Compound	Symmetry	System	Theory	Remark	Result
H/Ge(110) at a coverage of one H on every top-layer Ge atom	-	etch step (*Ge)(*GeH)2Ge• + CF3I(g) → (*Ge)(*GeH)2GeI + CF3(g) (the dangling bond taking I from CF3I), simulation box with 1.36 nm² in-plane area	r²SCAN+rVV10	its k-points omit Γ, so the gap may be too wide	energy of the highest occupied state of the initial slab, referenced to vacuum -4.87 eV; vacuum-aligned LUMO level of the starting slab -4.05 eV; slab HOMO energy vs. vacuum after reaction, with any gas-phase product removed -5.19 eV; lowest unoccupied eigenvalue of the reacted slab, referenced to the vacuum level, with no gas-phase products present -3.13 eV
clean Ta(110) single-crystal surface	-	ordered monolayer of the thiol C12H10S (R-SH → RS* + ½ H2, R = biphenyl-4-yl)	rev-vdW-DF2	this kind of calculation missed its lab check; at one density or more, a packing with broken molecules is lower, so the layer may not last	molecular areal density of lowest energy per molecule (candidates 3.72, 4.35 and 5.21) 3.72 molecules/nm²
loss of one H atom from adsorbed CH₃CH(CH₃)NH to the surface, forming CH₃CH(CH₃)N* and H*, on Al-terminated NiAl(100)	-	-	harmonic transition-state theory on optB88-vdW//rev-vdW-DF2	the same calculation in rev-vdW-DF2 missed its lab check on barriers	log10 of the rate constant of the forward reaction in s⁻¹ at 200 °C 2.9; log10 of the rate constant of the forward reaction in s⁻¹ at 300 °C 4.8; log10 of the rate constant of the forward reaction in s⁻¹ at 400 °C 6.1; log10 of the reverse rate constant in s⁻¹ at 300 °C, per site at unit coverages 4.4
bare (111) surface of cubic bixbyite Y₂O₃	-	Cl atom (bonded to 3 Y of the surface) of reacted HfCl4 (split into Cl3Hf (on O and Y) and Cl (on Y)), at a coverage of 0.52/nm²	r²SCAN ΔSCF on r²SCAN+rVV10 geometries	not checked against measurements; other products may be lower	Cl 2p3/2 binding energy shift relative to Cl bonded to Hf in gas-phase HfCl₄ -3.02 eV; initial-state contribution to the Cl 2p3/2 core-level shift relative to Cl bonded to Hf in gas-phase HfCl₄ -1.95 eV; Cl 2p3/2 BE shift due to final-state effects, referenced to Cl bound to Hf in HfCl₄ vapor -1.07 eV
(101)-oriented α-cristobalite SiO₂ with 4.9 × 10¹⁴ surface F atoms/cm²	-	N atom (bonded to 2 C and Sn, and to Si of the surface) of intact adsorbed Sn(NMe2)4, at a coverage of 0.61/nm²	HSE06 ΔSCF on r²SCAN+rVV10 geometries	not checked against measurements	shift in N 1s binding energy from that of N bonded to 2 C and Sn in tetrakis(dimethylamido)tin(IV) vapour 2.07 eV
α-Al2O3	R-3c	Hf on Al's site next to a vacancy of Al, charge -1, spin 1/2, about C1 symmetry, nucleus: O with 3 Al at 1.87 to 1.99 Å, with the most spin	r²SCAN on HSE06 geometries	in a test radical the isotropic part was over 25% off the all-electron value	isotropic part of the ¹⁷O hyperfine tensor -92.8 MHz; anisotropic ¹⁷O hyperfine coupling constant b (A∥ = a + 2b) -111 MHz
layered hexagonal (held flat) ZnO with Ga on 12.5% of the cation sites and compensating vacancies on 6.25% of the cation sites	-	stress-free, one quasi-random Zn39Ga6O48 cell	HSE06 on r²SCAN+rVV10 geometries	not checked against measurements	energy referenced to the wurtzite polymorph 87.1 meV per formula unit
molybdenum	Im3̄m	N–N interstitial–interstitial complex, 108-site supercell, pair separation 2.49 Å, 1 common host neighbor, each N coordinated by 4 Mo	DFT (r2SCAN)	not checked against measurements; the interaction reaches far, so further shells and periodic images may matter	pair binding energy (positive when binding is favorable) -0.513 eV